Task: estimate the HISS result for a (10-10) film of Sc2InN (about 14 Å thick (on the ordered crystal's own axes), with Ga for the outermost In).
Answer: work function 3.34 eV

Task: estimate the DFT (PBEsol) result for a (001) film of Co2PtNi2 (about 8 Å thick ({110} on the underlying tetragonal axes), with Fe for the outermost Co).
Answer: work function 4.01 eV

Task: estimate the HISS result for a (010) slab of V2Ni13 (space group P-1) (t_film = 11.4 Å).
Answer: work function 4.50 eV

Task: estimate the hybrid DFT (HSE06) result for a (110) slab of Co3Al (space group Fm-3m) (t_film = 4.0 Å) (remark: doubtful).
Answer: work function 4.33 eV

Task: estimate the N12 result for a (100) slab of Ta3Mo (space group C2/m) (t_film = 13.8 Å).
Answer: work function 4.44 eV

Q: What does DFT (PBEsol) give for a (10-11) slab of GaSb (space group R-3m) (t_film = 11.1 Å)?
A: The work function is 4.42 eV.
In the lab, GaSb (cubic, F-43m) shows a work function of 4.76 eV (300 K).

Task: estimate the r²SCAN+SOC result for a (100) slab of Y3GaSi3 (space group Imm2) (t_film = 9.7 Å).
Answer: work function 3.73 eV

Task: estimate the vdW-DF3-opt2 result for a (110) slab of Co2ZnSi (space group Fm-3m) (t_film = 3.9 Å).
Answer: work function 5.05 eV

Q: What does DFT (r2SCAN) give for a (110) slab of HfPdAgIn (space group F-43m) (t_film = 4.7 Å)?
A: The work function is 4.16 eV.

Q: What does DFT (r2SCAN) give for a (001) slab of Rh8Ni (space group I4/mmm) (t_film = 5.6 Å)?
A: The work function is 4.92 eV.

Task: estimate the DFT (PBEsol) result for a (10-10) slab of FeCo3Pd2 (space group P-3m1) (t_film = 4.5 Å).
Answer: work function 4.84 eV

Task: estimate the r²SCAN+SOC result for a (001) slab of WRh2 (space group I41/amd) (t_film = 22.9 Å).
Answer: work function 4.97 eV

Q: What does r²SCAN+rVV10 give for the (010) surface of Ti3MoCo2Si3 (space group Amm2) (5.4 Å film)?
A: The work function is 3.97 eV.

Task: estimate the r²SCAN+SOC result for a (110) slab of MgPt2Al (space group P4/mmm) (t_film = 4.1 Å).
Answer: work function 4.47 eV

Q: What does DFT (PBEsol) give for a (10-11) slab of FeCo2Ni2 (space group R-3m) (t_film = 6.4 Å)?
A: The work function is 4.74 eV.

Task: estimate the HISS result for a (010) slab of Ba2In2Bi2P (space group C2/m) (t_film = 6.5 Å).
Answer: work function 3.80 eV

Task: estimate the DFT (r2SCAN) result for a (100) slab of HfTi2C (space group Cmmm) (t_film = 11.4 Å).
Answer: work function 4.06 eV

Q: What does DFT (PBEsol) give for a (110) slab of La2IrPd (space group Fm-3m) (t_film = 7.6 Å)?
A: The work function is 3.03 eV.

Task: estimate the DFT (r2SCAN) result for a (110) slab of Fe3Al5 (space group P4/mmm) (t_film = 8.3 Å) (remark: doubtful).
Answer: work function 4.56 eV

Q: What does DFT (PBEsol) give for a (110) slab of Pt3Sb2 (space group Ibam) (t_film = 11.1 Å)?
A: The work function is 4.54 eV.

Task: estimate the hybrid DFT (HSE06) result for a (001)-oriented film of TiRh (≈8 Å thick, Rh → Ni substitution at the outermost Rh sites).
Answer: work function 4.16 eV

Q: What does DFT (PBEsol) give for a (110) slab of Zr2CrZn (space group P4/mmm) (t_film = 6.9 Å)?
A: The work function is 4.23 eV.

Task: estimate the hybrid DFT (HSE06) result for a (100)-oriented film of Pd7Ni5 (≈11 Å thick, Ni → Co substitution at the outermost Ni sites).
Answer: work function 4.59 eV

Task: estimate the MS-B86bl result for a (010) slab of Cu7Zn2Ga2 (space group Imm2) (t_film = 5.4 Å).
Answer: work function 4.27 eV